First-principles data

According to ωB97X-D3(BJ), the gas-phase protonolysis TS for RuCl3F + HF → RuCl2F2 + HCl (singlet path) (remark: spin-contaminated) has a forming H–Cl bond length of 1.48 angstrom and a Mayer bond order of the incipient H···Cl bond of 0.58.
According to RPBE, a Si DB with 3 O back-bonds near a nitrided SiO2/Si0.75Ge0.25(110) interface (Si0.75Ge0.25 strained to Si) (6.1 Å into the amorphous SiO2 from interface 1, total charge 0, reaction: Si• + HF → Si-F + H) (remark: one path at one site in one model; the released atom ends up bonded, not free; not checked against measurements) has a backward barrier of 2.40 eV.
According to optB88-vdW//rev-vdW-DF2, the reaction CH2CH(CH2)O* → CH2CH(CH)O* + H* on Ir(100) (remark: not checked against measurements) has a ΔE_rxn (species adsorbed separately) of 0.01 eV.
According to B2GP-PLYP-D3(BJ)//ωB97X-D3(BJ), the gas-phase dissociative electron attachment e⁻ + La(NH2)(NMe2)2 → La(NH2)(NMe2)⁻ + NMe2 (remark: not checked against measurements) has a thermodynamic energy threshold E_thr at 0 K of 2.90 eV.